DFT results

Compound, Symmetry, System, Functional, Result
Ga₂SeS, Pmn2₁, -, PET-MAD-S 1.6 (machine-learned potential), volume per atom 24.8 Å³/atom
PtPbBiO₆, P312, biaxially strained by +2.4% in the (0001) plane, vdW-DF3-opt2, volume per atom 14.3 Å³/atom
In₈PAs₆Sb, R3m, -, PBEsol, lowest q = 0 optical phonon frequency ν_opt (minus sign if imaginary) 20.83 cm⁻¹; mean phonon thermal conductivity κph at a temperature of 300 K 9.648 W/m-K; phonon thermal conductivity perpendicular to the c-axis at 300 K 10.27 W/m-K; κL along the c axis at 300 K 8.408 W/m-K; lattice thermal conductivity (κxx + κyy + κzz)/3 at 300 K with one isotope per element 9.670 W/m-K
HfRhPdSn, F-43m, -, SevenNet-0 (machine-learned potential), elastic stiffness constant C11 128.8 GPa; elastic stiffness constant C12 162.9 GPa; elastic stiffness constant C44 30.52 GPa